Simulation summary

| compound | symmetry | system | method | result |
|---|---|---|---|---|
| intermetallic HfNbOs2 | No. 225 | (110) face | r2SCAN | specific surface energy 2.0 J/m² |
| vanadium tungsten oxide (VW3O6) | No. 7 | - | r2SCAN+U | formation energy from the elements -1.8 eV atom⁻¹ |
| nickel zirconium tantalum oxide (Ni2Zr3Ta2O13) | No. 8 | - | PBE | largest atomic magnetic moment 1.32 Bohr magnetons; volume magnetization μ_0M 0.05 T; abs(P(E_F)) 6 %; energy change from FM to the most stable non-FM ordering -27 meV per magnetic atom |
| Li2Pd3As2O12 | No. 10 | - | r2SCAN | net magnetic moment μ 0.0 μ_B/atom |